HfTiZn4 (F-43m) by r2SCAN -> electric field gradient (EFG) Vzz at hafnium nuclei 0.00 ×10²¹ V/m², electric field gradient (EFG) Vzz at titanium nuclei 0.00 ×10²¹ V/m², electric field gradient (EFG) Vzz at zinc nuclei 2.63 ×10²¹ V/m², Zn quadrupolar asymmetry parameter ηQ 0.00, size of the Zn NMR quadrupolar coupling CQ 7.75 MHz, highest Zn NQR frequency 2.33 MHz
Ba2Ca2Mg3 (Cmmm) by r2SCAN -> formation energy 0.01 eV/atom